* 4H-SiC (P63mc), Pt on Si's site, 4H polytype, charge +1, spin 1/2, on the hexagonal site of Si, about Cs symmetry, nucleus: Si with 4 C at 1.87 to 1.88 Å, 3.14 Å from the atom with the most spin, mean of 2 alike: PBEsol on HSE06 geometries (remark: the isotropic part lacks core polarization) A_iso(²⁹Si) -16.1 MHz, axial component b of the ²⁹Si hyperfine tensor (A∥ = a + 2b) -1.34 MHz
* Si, defect pair of an O interstitial defect and Te on a lattice site, charge +1, spin 1/2, about Cs symmetry, nucleus: Si with 3 Si at 2.33 to 2.34 Å and 1 Te at 2.58 Å, 4.44 Å from the atom with the most spin: DD-PBE0 on HSE06 geometries (remark: probably depends on the cell's size; the isotropic part lacks core polarization) A_iso(²⁹Si) -6.59 MHz, axial component b of the ²⁹Si hyperfine tensor (A∥ = a + 2b) -6.67 MHz
* beta-Si3N4, defect pair of a Si-on-N antisite and Al incorporated on the Si sublattice, charge +1, spin 1/2, on the N site with 3 Si at a mean 1.73 Å, about C1 symmetry, nucleus: Si with 3 N at 1.70 to 1.73 Å and 1 Si at 2.21 Å, 2.21 Å from the atom with the most spin: PBEsol on HSE06 geometries (remark: this charge is never the stable one; the isotropic part lacks core polarization) A_iso(²⁹Si) -30.2 MHz, axial component b of the ²⁹Si hyperfine tensor (A∥ = a + 2b) -4.01 MHz
* alpha-quartz SiO2 (No. 154), defect pair of a vacancy on the O sublattice and S incorporated on the O sublattice, charge +1, spin 1/2, about C1 symmetry, nucleus: Si with 2 O at 1.61 to 1.63 Å and 1 S at 2.10 Å, with the most spin: DD-PBE0 on HSE06 geometries (remark: this charge is never the stable one; the isotropic part lacks core polarization) A_iso(²⁹Si) -1050 MHz, axial component b of the ²⁹Si hyperfine tensor (A∥ = a + 2b) -60.8 MHz